Simulation summary

Compound & Space group & Case & Theory & Remark & A$_{iso}$(¹¹⁵In) [MHz] & Anisotropic ¹¹⁵In hyperfine interaction constant b (A∥ = a + 2b) [MHz] \\
\hline
ZnGaInO$_{4}$ & P2/m & substitutional Al impurity at the Ga site paired with an O interstitial, Ga and Zn ordered in rows, charge +1, spin 1/2, about Cs symmetry, nucleus: In with 6 O at 2.09 to 2.27 Å, 3.01 Å from the atom with the most spin, mean of 2 alike & DD-PBE0 on HSE06 geometries & the isotropic part lacks core polarization & -68.5 & 6.30 \\
bixbyite In2O3 & Ia-3 & N on O's site, charge 0, spin 1/2, about C1 symmetry, nucleus: In with 1 N at 2.13 Å and 5 O at 2.17 to 2.25 Å, 2.13 Å from the atom with the most spin & DD-PBE0 on HSE06 geometries & the isotropic part lacks core polarization & -191 & -1.64 \\